Computed values

near-interfacial nitrogen vacancy in the SiO2/GaN(1-100) system, 0.5 angstroms inside the GaN from interface 1 by r2SCAN (remark: one site in one model; includes a wider rearrangement of the stack; the carrier is trapped on other atoms nearby; the same calculation in HSE06 missed its lab check) -> defect transition level (+1/0) above E_V of GaN 2.26 eV
Fe on Ga's site with added H near the interface of Si3N4 on the polar faces of GaN, 3.2 Å into the GaN from interface 1, the Ga face, (0001), of GaN against Si3N4 by HISS (remark: one site in one model; one charge is only metastable; its depth differs with its charge; not checked against measurements) -> defect transition level (0/-1) above E_V of GaN 4.44 eV